Computed values

## orthorhombic ordered Ge0.5Si0.5O2 [Pmn21], O-site N (next to 1 Ge and 2 Si), x_N = 6.25%
GGA-PBEsol results
lattice parameter a: 2.796 Å
cell length b: 8.667 Å
c-axis lattice parameter: 4.309 Å
⟨d⟩ from the doped site to its 3 NNs: 1.854 Å
relative variation of the volume per atom: 0.800 %

## In2Ga3P5 [R3m]
GGA-PBEsol results
lattice parameter a: 3.968 Å
c-axis lattice parameter: 48.85 Å
mass density: 4.441 g/cm3
mean NN distance: 2.400 Å
shortest nearest-neighbor distance: 2.347 Å

## Sn3S2Se4 [P3m1], Nb substituting for Sn (site 2 of 3), 1 in 12
r²SCAN+D3(BJ) results
lattice parameter a: 3.773 Å
c-axis lattice parameter: 18.37 Å
⟨d⟩ from the doped site to its 6 NNs: 2.565 Å
relative variation of the volume per atom: -0.428 %

## AlN, (001) film, about 10 Å thick
GGA-PBEsol results
lattice parameter a: 2.867 Å
mean NN distance: 2.012 Å
vertical distance between the top and bottom atoms: 8.162 Å

## trigonal SnPb2CGe2 [P3m1]
GGA-PBE results
lattice parameter a: 4.232 Å
c-axis lattice parameter: 10.57 Å

## tetragonal Cs2PbSnCl6 (cesium lead tin chloride) [P4/m]
GGA-PBEsol results
lattice parameter a: 7.740 Å
c-axis lattice parameter: 5.632 Å
mass density: 3.959 g/cm3
mean NN distance: 2.937 Å
avg. distance from Cs to its 8 NNs: 3.698 Å

## GeSi3 [P3m1], Al substituting for Si (site 8 of 9), 1 in 36
GGA-PBE results
lattice parameter a: 3.929 Å
c-axis lattice parameter: 19.22 Å
⟨d⟩ from the doped site to its 4 NNs: 2.443 Å
relative variation of the volume per atom: 0.570 %

## MnNiGa [P63/mmc]
GGA-PBEsol results
lattice parameter a: 4.071 Å
c-axis lattice parameter: 5.069 Å

## wurtzite Si0.5Ge0.5 [P63mc]
GGA-PBE results
lattice parameter a: 3.953 Å
c-axis lattice parameter: 6.524 Å
mass density: 3.789 g/cm3
mean NN distance: 2.425 Å
d_min (non-H atoms only): 2.425 Å

## monoclinic ZrSnS2Se2 [Pm]
PBE+D3(BJ) results
lattice parameter a: 5.927 Å
cell length b: 3.692 Å
c-axis lattice parameter: 6.556 Å
mass density: 5.001 g/cm3
mean NN distance: 2.581 Å
∠(a, c) of the conventional cell: 91.47 deg

## cubic Al3Zn intermetallic [Pm-3m], Al-site Cd, substituted fraction x = 1/24
GGA-PBE results
lattice parameter a: 4.043 Å
⟨d⟩ from the doped site to its 12 NNs: 2.914 Å
relative variation of the volume per atom: 1.384 %

## orthorhombic TaNbAsP [Imm2]
r²SCAN results
lattice parameter a: 3.364 Å
cell length b: 3.414 Å
c-axis lattice parameter: 11.59 Å
mass density: 9.476 g/cm3
mean NN distance: 2.557 Å
shortest nearest-neighbor distance: 2.531 Å